calcium metavanadate (110) surface [C2/c], 14.0 Å film | HSE06 | computed smallest valence-to-conduction band gap at the same k-point 4.630 eV
Ti₂V₃Fe [R3̄m], substitutional niobium impurity at the titanium site (Nb_Ti), 12.5% Nb | OFR2 | mean density of states in a window of roughly ±0.4 eV centred on EF 0.949 states/eV per atom
BaCu₂Ga₅ (010) surface [Immm], 17.7 Å film | HSE06 | mean density of states in a window of roughly ±0.2 eV centred on EF 0.269 states/eV per atom
Ga2V2O7 [C2/m], (110) surface, 14.6 Å film | HISS (remark: doubtful: the cells may be in different spin or electronic states, so their differences needn't come from the stated change) | IP 6.0 eV
GeBi4Te7 [P-3m1], Pt substituting for Bi (site 2 of 2), 1 in 12 | r2SCAN | total spin moment per cell 1 μ_B | largest local magnetic moment (spin contribution) 0.265 μ_B
PdPtNi₂Ge₂ [P4mm], substitutional gallium impurity at the germanium site (Ga_Ge) (next to 4 Ni, 1 Pd and 4 Pt), 1 in 8 | r2SCAN | energy of substitution -0.4 eV
Hg3ZnSe4 [I-42m], neutral Se vacancy, 32-atom cell | HSE06 | computed largest spacing between adjacent energy levels near the Fermi level 1.016 eV | computed occupied-unoccupied gap 1.016 eV
PtTe (101) surface [P4₂/mmc], 3.4 Å film | optB88-vdW (remark: doubtful: it includes the strain energy of another functional's geometry) | surface energy γ 0.8 J/m²